crystal & space group & system & method & remark & result \\
\hline
CsN$_{3}$ (cesium azide) & No. 166 & - & evGW0@r2SCAN & - & calculated direct gap E$_{g}$,dir 7.056 eV \\
Al$_{2}$GeS & No. 122 & (110) in-plane biaxial strain of -0.5% & PBE0+SOC & without LO-TO splitting & highest Γ-point phonon frequency 406 cm^-1 \\
KPo$_{2}$Y & No. 194 & - & DFT (r2SCAN) & - & ρ$_{calc}$ 5.902 g/cc; avg. NN distance r$_{NN}$ 3.292 Å; cell parameter a 4.584 Å; length of lattice vector c 16.89 Å; Y-site bond length averaged over the 6 nearest neighbours 3.190 Å \\
GeIn$_{2}$PbTe$_{2}$ & No. 8 & (001) in-plane biaxial strain of +3% & rVV10 & - & cell parameter a 8.026 Å; lattice parameter b 4.632 Å; length of lattice vector c 12.46 Å; ρ$_{calc}$ 5.613 g/cc; avg. NN distance r$_{NN}$ 2.842 Å; minimum distance from Ge to its nearest neighbors 2.689 Å \\